formula & system & method & remark & result \\
\hline
anatase TiO2 with 2 Dy for Ti and 1 O vacancy in 8 formula units & lowest arrangement found, stress-free, space group P1, the ideal anatase cell's axes a ≤ b & LDA & not checked against measurements; the anatase cell is probably only metastable; the anatase cell is partly reconstructed; an anion lies between two sites, so this means little; includes local shifts around the defects & avg. Ti polar shift ∥ a 0.047 Å; mean Ti polar displacement along the b axis 0.011 Å; mean polar displacement Δ_Ti along c 0.059 Å; ionic polarisation using formal charges 12.9 μC/cm2 \\
SrTiO3-based perovskite alloy with 2 Y on the Sr sublattice and 2 Al on the Ti sublattice per 8 formula units & SQS, no configurational averaging, zero stress, space group: P1, pseudocubic axes: a ≤ b ≤ c & LDA & not checked against measurements; omits the quantum motion that keeps real SrTiO3 non-polar; includes local shifts around the defects & avg. Ti polar shift ∥ a 0.012 Å; mean Ti polar displacement along the b axis 0.047 Å; mean polar displacement Δ_Ti along c 0.028 Å \\
(Y, H) co-doped rutile TiO2 (1 Ti-site Y and 1 interstitial H in 16 f.u.) & space group P1, lowest-energy configuration sampled, fully relaxed at zero pressure, a ≤ b in the parent rutile frame & LDA & not checked against measurements; the rutile cell can't hold a distortion that may lower it; undoped rutile TiO2 comes out much too soft; includes local shifts around the defects & avg. Ti polar shift ∥ a 0.014 Å; mean Ti polar displacement along the b axis 0.016 Å; mean polar displacement Δ_Ti along c 0.018 Å \\
perovskite compound SrTiO3 & (110) film clamped to the lattice of SrVO3, space group Imm2, pseudocubic axes a ≤ b & r2SCAN+rVV10 & not checked against measurements; functionals disagree on whether it's polar; omits the quantum motion that keeps real SrTiO3 non-polar & avg. Ti polar shift ∥ a 0.015 Å; mean Ti polar displacement along the b axis 0.015 Å; mean polar displacement Δ_Ti along c 0.000 Å \\
SrTiO3-based perovskite alloy with 1 La on the Sr sublattice and 1 Al on the Ti sublattice per 4 formula units & lowest arrangement found, (111) film at 0% biaxial strain, space group P1, pseudocubic axes a ≤ b ≤ c & LDA & not checked against measurements; functionals disagree on how polar it is; for one orientation of the dopants; omits the quantum motion that keeps real SrTiO3 non-polar; includes local shifts around the defects & avg. Ti polar shift ∥ a 0.001 Å; mean Ti polar displacement along the b axis 0.007 Å; mean polar displacement Δ_Ti along c 0.005 Å \\
rutile TiO2 codoped with 1 Al_Ti and 1 Cl_O per 16 f.u. & lowest in energy of the arrangements tried, relaxed to σij = 0, Cm space group, indexed on the ideal rutile cell with a ≤ b & PBEsol & not checked against measurements; the rutile cell can't hold a distortion that may lower it; undoped rutile TiO2 comes out much too soft; includes local shifts around the defects & avg. Ti polar shift ∥ a 0.006 Å; mean Ti polar displacement along the b axis 0.006 Å; mean polar displacement Δ_Ti along c 0.026 Å \\
coherent periodic TiO2/ZrO2 multilayer in the anatase structure with (001)-oriented layers & 1 and 1 cation planes in turn, stress-free, space group C2, the ideal anatase cell's axes a ≤ b & PBEsol & not checked against measurements & avg. Ti polar shift ∥ a 0.116 Å; mean Ti polar displacement along the b axis 0.116 Å; mean polar displacement Δ_Ti along c 0.000 Å \\
rutile TiO2 codoped with 1 Al_Ti and 1 F_O per 8 f.u. & lowest-energy configuration sampled, (110) thin film at +2% biaxial epitaxial strain, space group P1, axes referred to ideal rutile with a ≤ b & r2SCAN+rVV10 & not checked against measurements; undoped rutile TiO2 comes out much too soft; includes local shifts around the defects & avg. Ti polar shift ∥ a 0.001 Å; mean Ti polar displacement along the b axis 0.011 Å; mean polar displacement Δ_Ti along c 0.009 Å \\
a (110) superlattice of rutile TiO2 and GeO2 & 1 and 3 cation planes in turn, stress-free, space group Pmm2, the ideal rutile cell's axes a ≤ b & LDA & not checked against measurements; functionals disagree on whether it's polar; undoped rutile TiO2 comes out much too soft & avg. Ti polar shift ∥ a 0.000 Å; mean Ti polar displacement along the b axis 0.000 Å; mean polar displacement Δ_Ti along c 0.015 Å \\
anatase TiO2 with 1 Be for Ti and 2 Ta for Ti in 8 formula units & lowest arrangement found, stress-free, space group P1, the ideal anatase cell's axes a ≤ b & LDA & not checked against measurements; includes local shifts around the defects & avg. Ti polar shift ∥ a 0.006 Å; mean Ti polar displacement along the b axis 0.016 Å; mean polar displacement Δ_Ti along c 0.013 Å \\
SrTiO3 perovskite containing 1 strontium vacancy and 1 oxygen vacancy per 8 formula units & most stable configuration found, fully relaxed, monoclinic Cm, pseudocubic a ≤ b ≤ c & r2SCAN+rVV10 & not checked against measurements; functionals disagree on whether it's polar; omits the quantum motion that keeps real SrTiO3 non-polar; includes local shifts around the defects & avg. Ti polar shift ∥ a 0.063 Å; mean Ti polar displacement along the b axis 0.063 Å; mean polar displacement Δ_Ti along c 0.026 Å \\
rutile TiO2 with 2 Ti replaced by Al and 1 oxygen vacancy in a supercell of 16 formula units & lowest arrangement found, (101) film strained 50% of the way to the lattice of IrO2, space group Cm, the ideal rutile cell's axes & LDA & not checked against measurements; the rutile cell can't hold a distortion that may lower it; functionals give different space groups; for one orientation of the dopants; undoped rutile TiO2 comes out much too soft; includes local shifts around the defects & avg. Ti polar shift ∥ a 0.035 Å; mean Ti polar displacement along the b axis 0.033 Å; mean polar displacement Δ_Ti along c 0.000 Å \\
rutile TiO2 with 1 Ti replaced by Ba and 1 oxygen vacancy in a supercell of 12 formula units & space group P1, lowest-energy configuration sampled, fully relaxed at zero pressure, a ≤ b in the parent rutile frame & r2SCAN+rVV10 & not checked against measurements; the rutile cell is probably only metastable; the rutile cell is partly reconstructed; the rutile cell can't hold a distortion that may lower it; undoped rutile TiO2 comes out much too soft; includes local shifts around the defects & avg. Ti polar shift ∥ a 0.021 Å; mean Ti polar displacement along the b axis 0.015 Å; mean polar displacement Δ_Ti along c 0.049 Å \\
rutile TiO2 with 1 Ti replaced by Mg and 1 oxygen vacancy in a supercell of 8 formula units & coherent epitaxial (101) film on MoO2, most stable of the arrangements tested, P1 structure, in the ideal rutile frame & r2SCAN+rVV10 & not checked against measurements; for one orientation of the dopants; undoped rutile TiO2 comes out much too soft; includes local shifts around the defects & avg. Ti polar shift ∥ a 0.007 Å; mean Ti polar displacement along the b axis 0.017 Å; mean polar displacement Δ_Ti along c 0.076 Å \\
anatase cell of 8 TiO2 units with 4 of its titanium atoms replaced by zirconium & SQS, no configurational averaging, zero stress, space group: P21, axes: ideal anatase cell, a ≤ b & PBEsol & not checked against measurements; functionals disagree on how polar it is; includes local shifts around the defects & avg. Ti polar shift ∥ a 0.031 Å; mean Ti polar displacement along the b axis 0.031 Å; mean polar displacement Δ_Ti along c 0.000 Å \\
P/N co-substituted anatase TiO2 with 1 P on the Ti sublattice and 1 N on the O sublattice per 8 f.u. & most stable configuration found, fully relaxed cell, P1 symmetry, ideal anatase axes with a ≤ b & r2SCAN+rVV10 & not checked against measurements; includes local shifts around the defects & avg. Ti polar shift ∥ a 0.070 Å; mean Ti polar displacement along the b axis 0.008 Å; mean polar displacement Δ_Ti along c 0.046 Å \\
rutile TiO2 with 2 Ti replaced by Al and 1 oxygen vacancy in a supercell of 16 formula units & Cm (No. 8), one SQS, σij = 0, ideal rutile frame with a ≤ b & PBEsol & not checked against measurements; undoped rutile TiO2 comes out much too soft; includes local shifts around the defects & avg. Ti polar shift ∥ a 0.008 Å; mean Ti polar displacement along the b axis 0.008 Å; mean polar displacement Δ_Ti along c 0.020 Å \\
rutile TiO2 with 2 Ti replaced by Y and 1 oxygen vacancy in a supercell of 8 formula units & zero-stress geometry, most favorable configuration found, SG Imm2, directions from the ideal rutile cell, a ≤ b & LDA & not checked against measurements; undoped rutile TiO2 comes out much too soft; includes local shifts around the defects & avg. Ti polar shift ∥ a 0.076 Å; mean Ti polar displacement along the b axis 0.076 Å; mean polar displacement Δ_Ti along c 0.000 Å; ionic polarisation using formal charges 9.7 μC/cm2 \\
TiO2 in the rutile structure with Ge occupying 1 of the Ti sites in 8 formula units & monoclinic Cm structure, (110) film constrained to the IrO2 lattice, directions refer to the ideal rutile cell, taking a ≤ b & LDA & not checked against measurements; for one orientation of the dopants; undoped rutile TiO2 comes out much too soft; includes local shifts around the defects & avg. Ti polar shift ∥ a 0.006 Å; mean Ti polar displacement along the b axis 0.006 Å; mean polar displacement Δ_Ti along c 0.146 Å \\
perovskite cell of 4 SrTiO3 units with 3 of its strontium atoms replaced by barium & lowest arrangement found, (111) film clamped to the lattice of SrRuO3, space group Pm, pseudocubic axes a ≤ b ≤ c & PBEsol & not checked against measurements; for one orientation of the dopants; omits the quantum motion that keeps real SrTiO3 non-polar; includes local shifts around the defects & avg. Ti polar shift ∥ a 0.071 Å; mean Ti polar displacement along the b axis 0.074 Å; mean polar displacement Δ_Ti along c 0.074 Å \\
rutile-type TiO2 incorporating 3 Ga on the Ti sublattice and 1 Ga in the interstices per 12 formula units & space group P1, lowest-energy configuration sampled, fully relaxed at zero pressure, a ≤ b in the parent rutile frame & r2SCAN+rVV10 & not checked against measurements; the rutile cell can't hold a distortion that may lower it; undoped rutile TiO2 comes out much too soft; includes local shifts around the defects & avg. Ti polar shift ∥ a 0.022 Å; mean Ti polar displacement along the b axis 0.001 Å; mean polar displacement Δ_Ti along c 0.032 Å; ionic polarisation using formal charges 5.9 μC/cm2 \\
rutile TiO2 codoped with 1 Al_Ti and 1 F_O per 8 f.u. & MoO2-clamped (110) epitaxial film, most stable arrangement identified, space group P1, ideal rutile axis convention with a ≤ b & PBEsol & not checked against measurements; undoped rutile TiO2 comes out much too soft; includes local shifts around the defects & avg. Ti polar shift ∥ a 0.025 Å; mean Ti polar displacement along the b axis 0.029 Å; mean polar displacement Δ_Ti along c 0.040 Å \\
rutile TiO2 with 2 Ti replaced by Al and 1 oxygen vacancy in a supercell of 8 formula units & lowest-energy config. found, (101) film, ε_biaxial = -2%, SG P1, ideal rutile a, b, c axes & r2SCAN+rVV10 & not checked against measurements; undoped rutile TiO2 comes out much too soft; includes local shifts around the defects & avg. Ti polar shift ∥ a 0.027 Å; mean Ti polar displacement along the b axis 0.028 Å; mean polar displacement Δ_Ti along c 0.043 Å; ionic polarisation using formal charges 10.3 μC/cm2 \\
rutile TiO2 with 1 Al for Ti and 1 Cl for O in 8 formula units & lowest arrangement found, stress-free, space group Cm, the ideal rutile cell's axes a ≤ b & LDA & not checked against measurements; undoped rutile TiO2 comes out much too soft; includes local shifts around the defects & avg. Ti polar shift ∥ a 0.066 Å; mean Ti polar displacement along the b axis 0.066 Å; mean polar displacement Δ_Ti along c 0.057 Å \\